DFT results

Calculations on randomly placed Ag atoms on Ni sites in NiSi (Pnma) (3.1 per 100 lattice sites, or 6% of the Ni sites) with LDA on PBEsol geometries yield a N(E_F) of 0.29 states/(eV atom). With RPBE on rescaled r²SCAN geometries, we obtain for a free-standing 1.18 nm diameter [110] nanowire of Al₃Os₂ (I4/mmm, no. 139) (35 atoms per repeat, as Al21Os14) (remark: partly reconstructed from the ideal cut; its moments gain little, and may vanish with more k-points) a N(E_F) of 0.475 states/(eV atom). With PBEsol on rescaled r²SCAN geometries, we obtain for a free-standing 1.12 nm thick (110) film of tungsten (Im3̄m, no. 229) (5 atomic layers, with 7 F atoms/nm² adsorbed in an ordered layer on the top face) a DOS at E_F per conductor atom of 0.642 states/(eV atom). Calculations on randomly placed Ti atoms on Ta sites in tantalum (Im3̄m, no. 229) (12.0 per 100 lattice sites) with DFT (PBEsol) yield a N(E_F) of 1.4 states/(eV atom). Calculations on a free-standing 1.3 nm thick (110) film of Al3Sc (Pm-3m) (9 atomic layers, both faces Al-terminated, with 4.2 F atoms/nm² adsorbed in an ordered layer on the top face) with RPBE on rescaled r²SCAN geometries yield a DOS at E_F per conductor atom of 0.442 states/(eV atom). Calculations on a free-standing 1.09 nm diameter [110] nanowire of Al₃Ru₂ (I4/mmm, no. 139) (30 atoms per repeat, as Al18Ru12) with r2SCAN meta-GGA (remark: magnetic here, unlike the bulk, perhaps spuriously; functionals differ widely on its moments; its moments gain little, and may vanish with more k-points) yield a N(E_F) of 0.429 states/(eV atom). With RPBE on rescaled r²SCAN geometries, we obtain for a free-standing 1.24 nm thick (10-10) film of Ta2N (P-3m1) (14 atomic layers, both faces Ta-terminated and cut 0.89 Å above the next Ta layer) (remark: functionals differ widely on its moments) a N(E_F) of 0.787 states/(eV atom). With r2SCAN meta-GGA, we obtain for a free-standing 0.75 nm thick (101) film of copper dialuminide (I4/mcm, no. 140) (12 atomic layers, both faces Al-terminated and cut 0.34 Å above the next Cu layer, with 4.3 N atoms/nm² adsorbed in an ordered layer on the top face) (remark: partly reconstructed from the ideal cut) a DOS at E_F per conductor atom of 0.228 states/(eV atom). Calculations on randomly placed I atoms on Cu sites in copper (Fm3̄m, no. 225) (5.8 per 100 lattice sites) with LDA on PBEsol geometries (remark: the lattice partly rebuilt itself on relaxing; a cell changed shape, which a film might not allow; not fully relaxed) yield a N(E_F) of 0.29 states/(eV atom).